DFT results

With HSE, we obtain for the (110) surface of orthorhombic RhIr5 in Amm2, No. 38 (4.6-Å-thick slab) a work function Φ of 5.28 eV.
Calculations on an arsenic atom occupying a tellurium lattice site (5-fold site) in monoclinic Fr2Te3 in Cc, No. 9 (on 1 of 18 sublattice sites) with DD-RSH-CAM yield a total magnetic moment per cell of 1 μ_B and a largest local magnetic moment (spin contribution) of 0.273 μ_B.
With DD-RSH-CAM, we obtain for rhombohedral CdRb4P2 in R-3m, No. 166 a computed largest gap near E_F of 1.751 eV and a computed gap between the highest occupied and lowest unoccupied levels of 1.751 eV.
Calculations on cubic FeIn15Pt8 in F-43m, No. 216 with GGA-PBEsol yield a D(E) averaged from about 0.4 eV below to about 0.4 eV above E_F of 0.481 states/eV per atom, a spin polarisation near the Fermi level of -20.00 % and a largest local magnetic moment (spin contribution) of 3.121 μ_B.
With r²SCAN, we obtain for the (110) surface of Sc5Ni4Zn in P4/mmm (8.9 Å film) a surface formation energy of 1.40 J/m².
Calculations on the (010) surface of monoclinic OsK2Cs2O4 in C2/m, No. 12 (12.8-Å-thick slab) with GGA-PBEsol yield a surface formation energy of 0.45 J/m².
Calculations on tetragonal Pd4Ti2ZrSb4 in I-42m, No. 121 with M06-SX (remark: doubtful: it includes the strain energy of another functional's geometry) yield a mixing energy relative to Zr3Pd4Sb4 and Ti3Pd4Sb4 in the I-42m structure of 10.51 meV per atom.
Calculations on a free-standing 2D crystal of monoclinic Sn3Ge2S5Se5 in Cm, No. 8 (2 layers thick) with r2SCAN+D3(BJ) yield a cleavage energy E_cl of 0.33 J/m².
With r²SCAN, we obtain for a phosphorus atom occupying an oxygen lattice site in ilmenite TiNiO3 (on 1 of 24 sublattice sites) (remark: not the ground state) a total magnetic moment per cell of 15 μ_B and a largest local magnetic moment (spin contribution) of 1.667 μ_B.
Calculations on the (110) surface of cubic SnZnRhRu in F-43m, No. 216 (8.7-Å-thick slab) with HISS+SOC (remark: doubtful: it includes the strain energy of another functional's geometry) yield a surface formation energy of 1.91 J/m².
With HSE, we obtain for the (001) surface of clinopyroxene CaZnGe2O6 in C2/c (5.2 Å film) a valence band maximum below the vacuum level of 7.46 eV.
With SevenNet-0 (machine-learned potential), we obtain for orthorhombic Pd2LaSrAs2 in Imm2, No. 44 a B_0 of 75 GPa.
Calculations on HgZnTe2 in Pna21 with HSE yield a mean atomic volume of 32.0 Å³ per atom.
Calculations on a lithium atom occupying a gallium lattice site in rock-salt GaN (on 1 of 27 sublattice sites) with LDA yield a computed largest gap near E_F of 0.719 eV and a computed gap between the highest occupied and lowest unoccupied levels of 0.000 eV. In the lab, undoped GaN (P63mc) shows a band gap of 3.4 eV (bulk).
Calculations on orthorhombic Al2Ca2O5 in Ima2, No. 46 with r2SCAN+rVV10 yield a computed largest gap near E_F of 4.289 eV and a computed gap between the highest occupied and lowest unoccupied levels of 4.289 eV.
Calculations on a free-standing 2D crystal of monoclinic TiZrHf2Se8 in P2/m, No. 10 (thickness 1 layer) with HSE06+D3 yield an EA of 5.05 eV.
With r²SCAN, we obtain for In substituting for Zn in Rh4ZnGe2 in P4/mmm (1 in 4) an a-axis lattice constant of 4.169 angstrom, a c of 5.870 angstrom, an avg. dopant–NN distance (8 neighbors) of 2.608 angstrom and a volumetric strain based on volume per atom of 1.925 %.
Calculations on the (110) surface of monoclinic Cu3Ag2F8 in C2/m, No. 12 (5.1-Å-thick slab) with r2SCAN+rVV10 yield an EA of 5.40 eV.
Calculations on the (10-10) surface of rhombohedral Ga4NiRh2La in R-3m, No. 166 (3.6-Å-thick slab) with r²SCAN yield a ⟨d_NN⟩ of 2.449 angstrom, a geometric slab thickness excluding atomic radii of 4.359 angstrom and a minimum atomic pair distance r_min of 2.308 angstrom.
Calculations on trigonal V2KCl6 in P-31m, No. 162 with MS-PBEl yield a net spin moment of 0.56 μB per atom.
With GGA-PBEsol, we obtain for a neutral O vacancy (3-fold site) in K4Hf5O12 in P-3m1 (42-atom cell) a computed largest gap near E_F of 1.542 eV and a computed gap between the highest occupied and lowest unoccupied levels of 1.020 eV.
With r²SCAN, we obtain for the (10-10) surface of hexagonal Ti2Si in P63/mmc, No. 194 (15.2-Å-thick slab) a work function Φ of 4.20 eV.
Calculations on a (100) film of Co2PtSi2 (about 13 Å thick (on the ordered crystal's own axes), with Ir for the outermost Co) with HISS yield a work function Φ of 4.81 eV.
With r²SCAN, we obtain for the (010) surface of Ag3BrI2 in Imm2 (13.5 Å film) an EA of 4.18 eV.